DFT results

Formula & Symmetry & Method & Bandwidth of hyperbolic dispersion [eV] & C* & CIE L* & Redness (a*) & b* (yellowness/blueness) & Minimum principal-axis plasma energy ħω_p,min [eV] \\
\hline
ZnHo$_2$Sb$_4$ & P$\bar{4}$m2, #115 & r2SCAN+rVV10 & 0.10 & 2 & 73.1 & -2 & -1 & 2.24 \\
Cu$_3$LiGe & P2$_1$/m, #11 & DFT-r2SCAN & 0.00 & 10 & 79 & 7 & 7 & 5.34 \\
Zn$_3$Nb$_3$N & Fd$\bar{3}$m, #227 & DFT-r2SCAN & 0.00 & 4 & 77 & -1 & 4 & 2.19 \\
NiTaGe & Pnma, #62 & DFT-r2SCAN & 0.00 & 1 & 75 & 1 & 1 & 2.65 \\
Zn$_7$Cu & Fm$\bar{3}$m, #225 & DFT-r2SCAN & 0.00 & 3 & 95 & -1 & 2 & 9.63 \\
Ho₄GeSi₃ & Pmm2 & DFT-r2SCAN & 0.45 & 4 & 71 & 2 & -3 & 2.05 \\
Hf$_3$SiC & Cmcm, #63 & r2SCAN+rVV10 & 0.00 & 1 & 71 & 1 & -1 & 3.26 \\
TiHf$_2$N & P6$_3$/mmc, #194 & DFT-r2SCAN & 0.00 & 1 & 74 & 1 & -1 & 3.21 \\